DFT results

r2SCAN run on Zr3NbRh2 (P4/mmm) finished: ħω_p = 4.29 eV, rms electron group velocity at E_F = 4.36 ×10⁵ m/s, product of resistivity and mean free path = 12.2 ×10⁻¹⁶ Ω m², smallest principal plasma frequency = 2.83 eV, maximum plasma energy ħω_p = 4.86 eV, ρ_0λ along the best axis = 9.54 ×10⁻¹⁶ Ω m²
r2SCAN run on Hf2Co3Ga (P63/mmc) finished: net magnetization = 0.00 μB/atom